Simulation summary

DFT (r2SCAN) gives a (20-21) slab of Sc2BiTe (No. 187) a surface energy σ of 0.84 J/m^2. DFT (r2SCAN) gives a (103) slab of MnFeAl (No. 123) a surface energy σ of 1.79 J/m^2. DFT (r2SCAN) gives a (01-18) slab of BaLaNbVO6 (No. 148) a surface energy σ of 1.30 J/m^2. r²SCAN+rVV10 predicts that a (310) slab of NaCdBi (No. 216) (remark: perhaps lowered by a distortion) has a surface energy σ of 0.53 J/m^2. As measured, Ge (Fd-3m) has a surface energy of 1.06 J/m² ({111} implied). DFT (r2SCAN) predicts that a (203) slab of Ge-III has a surface energy σ of 0.85 J/m^2. DFT (r2SCAN) predicts that the (10-10) surface of Zn5MnO5(OH)6F (P3m1) (no spin) has a surface energy σ of 0.42 J/m^2. DFT (r2SCAN) predicts that a (01-12) slab of W4Tc (No. 166) has a surface energy σ of 3.57 J/m^2. DFT (PBEsol) predicts that a (10-10) slab of Co3Ni4B3 (No. 186) has a surface energy σ of 2.70 J/m^2. r²SCAN+rVV10 gives a (0001) slab of SrCd2Sb2 (No. 164) a surface energy σ of 0.52 J/m^2. r²SCAN+rVV10 predicts that the (11-23) surface of Tl4In2Se5 (P31m) has a surface energy σ of 0.36 J/m^2. DFT (r2SCAN) gives a (02-21) slab of Ba(IO3)2 (No. 147) a surface energy σ of 0.31 J/m^2. DFT (r2SCAN) gives a (100) slab of TmFeRh2 (No. 225) a surface energy σ of 1.77 J/m^2. DFT (r2SCAN) gives a (100) slab of MnPdPt (No. 62) a surface energy σ of 1.81 J/m^2. DFT (r2SCAN) predicts that the (11-21) surface of Hf2Nb2Mn6GaAl (P3m1) has a surface energy σ of 2.21 J/m^2. DFT (r2SCAN) gives a (01-11) slab of BaGe2 (No. 164) a surface energy σ of 0.53 J/m^2. r²SCAN+rVV10 gives the (11-21) surface of Be4As2S (P3m1) (remark: may be polar) a surface energy σ of 0.91 J/m^2. DFT (r2SCAN) predicts that a (111) slab of Ba(O2)F (No. 67) (remark: perhaps lowered by a distortion) has a surface energy σ of 0.33 J/m^2. DFT (r2SCAN) predicts that a (211) slab of B2 RbF has a surface energy σ of 0.30 J/m^2. DFT (PBEsol) predicts that a (110) slab of Mg2Pd2H (No. 64) has a surface energy σ of 1.16 J/m^2. r²SCAN+rVV10 gives the (120) surface of K5NaHg3PbSn2 (Amm2) a surface energy σ of 0.40 J/m^2. r²SCAN+rVV10 predicts that a (001) slab of ScZr2NbFe8 (No. 115) has a surface energy σ of 2.65 J/m^2. DFT (r2SCAN) predicts that a (0001) slab of Cs2RbAg3Bi2 (No. 166) has a surface energy σ of 0.14 J/m^2. DFT (r2SCAN) predicts that a (010) slab of LiBO2 (No. 33) has a surface energy σ of 0.79 J/m^2. DFT (r2SCAN) predicts that a (210) slab of ScNiCuGa (No. 216) (no spin) has a surface energy σ of 1.67 J/m^2.